When CsNa2ScP2O8 (P-3m1, No. 164) is calculated with r²SCAN+D3(BJ)-ATM, the atomic volume is 13.5 Å3/atom.
We ran HSE on CaMgBiH (P4/nmm, No. 129) and found that its lowest optical phonon frequency at Γ (imaginary shown as negative) is 66.48 cm-1.
We ran LDA on YPd2Si2 (I4/mmm, No. 139) and found that its heat of formation is -1.03 eV atom⁻¹.
When GaBr2 (C2/m) is calculated with LDA (remark: doubtful: it relaxed to a cell whose proportions differ from the given one's by over 8%; without LO-TO splitting), the maximum zone-center phonon frequency (no LO-TO splitting) is 313 cm-1.
When Na2ZnSiS2Se2 (Fmm2, No. 42) (+2.4% biaxial strain in the (010) plane, other dimensions held) is calculated with SCAN0, the calculated VBM–CBM gap is 2.92 eV.
When MnCu2SnTe3Se (Cm, No. 8) is calculated with SevenNet-0 (machine-learned potential), the heat of formation is -0.22 eV atom⁻¹.
We ran PET-OMAD-S (machine-learned potential) on AgAuAlGaSe4 (I-4, No. 82) and found that its heat of formation is -0.42 eV atom⁻¹.
We ran GGA-PBEsol on Ag2ZnGeSe2Te2 (C2, No. 5) and found that its lowest optical phonon frequency at Γ (imaginary shown as negative) is 34.45 cm-1.